the Ag₂Pt (312̄) surface (space group C2/m) was studied in r²SCAN+rVV10, where its work function Φ equals 4.9 eV.
Zr4AlC3 (space group P63/mmc) was studied in r2SCAN, where its shear elastic modulus equals 125 GPa and its Young's modulus (Y) equals 299 GPa.